1. CoO(OH) in Pnma: r²SCAN+rVV10 density 5.36 g cm⁻³, formation energy ΔEcp relative to the most competing phases -35 meV/atom, cohesive energy (E_coh) 4.56 eV/atom; vs experimental value: CoO(OH) (R-3m): density 4.6 g/cm³
2. Gd2MoO5 in P21/c: DFT-r2SCAN magnetic moment per atom 0.00 μB/atom
3. ZnScO in R-3: DFT-r2SCAN formation energy per atom -2.23 eV/atom
4. LiMgHf2Ir2AlSn in R3m: r²SCANh theoretical minimum direct band gap 2.02 eV, theoretical band-gap energy (incl. SOC) 2.02 eV, density 11.68 g cm⁻³, formation energy ΔEcp relative to the most competing phases 22 meV/atom
5. Ta4Fe3Co3Si2 in P-6m2: DFT-r2SCAN density 12.12 g cm⁻³, cohesive energy (E_coh) 6.16 eV/atom, DOS at EF 0.691 per eV per atom
6. Fe16Al4Ge3O32 in P1: DFT-r2SCAN magnetic moment per atom 1.13 μB/atom
7. CuAu2TiSe4 in P21/m: r²SCAN+rVV10 density 7.76 g cm⁻³, formation energy ΔEcp relative to the most competing phases 48 meV/atom, cohesive energy (E_coh) 3.95 eV/atom, DOS at EF 0.15 per eV per atom
8. BaV3NS4 in Pmmn: DFT-r2SCAN largest site-resolved magnetic moment 1.55 μB, magnetization 0.00 T, energy change from FM to the most stable non-FM ordering -34 meV per magnetic atom